DFT results

At the revPBE level, trigonal Sn8C7Ge (P3m1) shows a calculated band gap of 0.00 eV.